First-principles data

B2 AgMg (space group Pm-3m, #221), single-crystalline, specularity parameter p = 0, average over crystal orientations by PBEsol + a Boltzmann size-effect model (remark: not checked against measurements; its bulk resistivity comes from a calculation that missed its lab check) → square-wire resistivity at 295 K (5 nm wide) 21.6 μΩ cm, square-wire resistivity at 295 K (10 nm wide) 12.7 μΩ cm, square-wire resistivity at 295 K (20 nm wide) 8.13 μΩ cm, square-wire resistivity at 295 K (50 nm wide) 5.37 μΩ cm